{"compound": "methylated amorphous SiO2 (a model of SiOCH), with 2.8 Si-CH3 and 1.4 OH per nm²", "system": "reaction O-H* + Ru(tmm)(CO)3 → O-Ru(CO)3(tmm·H)* (Ru(tmm)(CO)3 = tricarbonyl(trimethylenemethane)ruthenium), 1.45 nm² cell, gas at 10 Pa", "method": "transition-state theory on optB88-vdW//r2SCAN+rVV10", "remark": "r2SCAN+rVV10 missed its lab check on sticking probabilities; one patch of a glass that a learned potential made; the product can fall back, so it assumes a further step that takes 1 s; the saddle may be that of another motion; the slab may have a lower form", "log10 of the site-normalized net reaction rate in s⁻¹ at 150 °C, with competing channels neglected": -4.0, "log10 of the site-normalized net reaction rate in s⁻¹ at 250 °C, with competing channels neglected": -5.0, "log10 of the site-normalized net reaction rate in s⁻¹ at 350 °C, with competing channels neglected": -6.4, "log10 of the site-normalized net reaction rate in s⁻¹ at 450 °C, with competing channels neglected": -7.4}
{"compound": "amorphous Si3N4 film surface with NH2 and NH site densities of 4.3 and 4.3 nm⁻², respectively", "system": "reaction [C2F3O2]* + MoO2Cl2 → Cl* + [C2F3O2]MoO2Cl at a full inhibitor layer of CF3COOH (bound by CF3COOH + NH2* → C2O2F3* + NH3; 3.4 per nm²), less one molecule per cell,, at a gas pressure of 10 Pa, in a 1.16 nm² simulation cell", "method": "transition-state theory on optB88-vdW//r2SCAN+rVV10", "remark": "not checked against measurements; its edge-sharing tetrahedra may be unusually reactive; one patch of a glass that a learned potential made; the slab has a lower form; with estimated vibrations", "log10 of the site-normalized net reaction rate in s⁻¹ at 250 °C, with competing channels neglected": -10.2, "log10 of the site-normalized net reaction rate in s⁻¹ at 400 °C, with competing channels neglected": -8.1, "log10 of the site-normalized net reaction rate in s⁻¹ at 550 °C, with competing channels neglected": -6.8}